First-principles data

Pt4Ni3Al2 (space group C2/m), Au substituting for Pt (next to 4 Al, 4 Ni and 4 Pt), 1 in 16; SevenNet-0 (machine-learned potential); ΔE_sub: 0.83 eV
Pt10Na3Si5 (space group R32, no. 155), Ag_Pt center (site 1 of 3), on 1 of 20 sublattice sites; PET-OMat-S (machine-learned potential); ΔE_sub: 0.60 eV
RhNb3 (space group Pm-3n, no. 223), Pd_Nb center, on 1 of 24 sublattice sites; r²SCAN; ΔE_sub: 0.23 eV
NaPb2O6I (space group P21/c), Se substituting for O (site 1 of 3), 1 in 24; GGA-PBEsol; ΔE_sub: 2.98 eV
Ag4Rb2S3 (space group C2/m, no. 12), Br_S center (site 3 of 3), on 1 of 12 sublattice sites; HSE06 (remark: doubtful: it includes the strain energy of another functional's geometry); ΔE_sub: 0.15 eV
Pt5Co (space group P-62m, no. 189), Al_Pt center (next to 2 Co and 10 Pt), on 1 of 30 sublattice sites; optPBE-vdW (remark: doubtful: it includes the strain energy of another functional's geometry); ΔE_sub: -2.50 eV
TiBaAs2O8 (space group C2/m, no. 12), Si_As center, on 1 of 8 sublattice sites; r²SCAN (remark: doubtful: two programs disagree under PBEsol); ΔE_sub: -2.52 eV
La2SrS2F4 (space group I4/mmm, no. 139), Ba_La center, on 1 of 10 sublattice sites; r²SCAN+rVV10; ΔE_sub: 2.75 eV
Ga4Pt2Ca3 (space group C2/m, no. 12), Au_Pt center, on 1 of 6 sublattice sites; HSE06; ΔE_sub: 0.87 eV
AgAl5 (space group P3m1), Ge substituting for Al (site 6 of 10), 1 in 40; HSE06; ΔE_sub: 0.53 eV
Rb2IrO2F4 (space group C2/m), Se substituting for O, 1 in 8; GGA-PBEsol; ΔE_sub: 2.36 eV
cubic ZnTe, Be_Zn center, on 1 of 16 sublattice sites; LDA (remark: doubtful: it includes the strain energy of another functional's geometry); ΔE_sub: 0.12 eV
GaIn3As2Sb2 (space group Pmm2, no. 25), Al_In center (site 2 of 2), on 1 of 12 sublattice sites; r²SCAN; ΔE_sub: -0.22 eV
BaScCuSe3 (space group Cmcm), Cl substituting for Se (4-fold site), 1 in 18; SOGGA11; ΔE_sub: 0.90 eV
B2 AlPd, Mg_Pd center, on 1 of 16 sublattice sites; PET-MAD-S 1.6 (machine-learned potential); ΔE_sub: 1.89 eV
MoNb2Si2 (space group P4/mbm, no. 127), W_Mo center, on 1 of 6 sublattice sites; r²SCAN; ΔE_sub: 0.30 eV
Rb2LiCdF6 (space group Fm-3m), Na substituting for Li, 1 in 4; LDA (remark: doubtful: it includes the strain energy of another functional's geometry); ΔE_sub: 0.81 eV
In5P2AsSb2 (space group Cm, no. 8), Se_P center, on 1 of 6 sublattice sites; BEEF-vdW (remark: doubtful: it includes the strain energy of another functional's geometry); ΔE_sub: -0.26 eV
BaCuSn (space group P63/mmc), Au substituting for Cu, 1 in 8; r²SCAN+rVV10; ΔE_sub: -0.98 eV
Zn3Ni2Ti2 (space group R-3m, no. 166), Mn_Ni center, on 1 of 8 sublattice sites; GGA-PBEsol; ΔE_sub: 1.11 eV
Ga4BaO7 (space group Pmn21, no. 31), Al_Ga center (site 1 of 2), on 1 of 16 sublattice sites; AM05 (remark: doubtful: it includes the strain energy of another functional's geometry); ΔE_sub: -2.63 eV
CoFeP4 (space group P2/m, no. 10), B_P center (next to 2 Co, 1 Fe and 1 P), on 1 of 16 sublattice sites; SevenNet-l3i5 (machine-learned potential); ΔE_sub: 1.63 eV
PdTe2O5 (space group C2/c, no. 15), Nb_Te center, on 1 of 8 sublattice sites; MS2 (remark: doubtful: it includes the strain energy of another functional's geometry); ΔE_sub: -3.23 eV
hexagonal GaTe (space group P63/mmc, no. 194), Sc_Te center, on 1 of 16 sublattice sites; HSE06+D3(BJ) (remark: doubtful: it includes the strain energy of another functional's geometry); ΔE_sub: 1.83 eV